Calculated properties

1. CuMn3(PO4)4 (Pm): r2SCAN meta-GGA net magnetic moment 0.00 μB per atom
2. Cs2IrCl6 (cesium hexachloroiridate) (Fm-3m, cubic), (331) slab, outermost layer 2 Cl, subsurface CsCl, from the bulk band edges: r2SCAN+rVV10 ionization potential 6.17 eV